Within HSE06 hybrid DFT, InAlO3 [R3m] (-3.6% biaxial strain in the (11-20) plane, other dimensions held) is found to have a computed E_gap of 4.42 eV. Within DFT-LDA, TaTiB4 [P6/mmm, no. 191] is found to have a computed E_gap of 0.00 eV.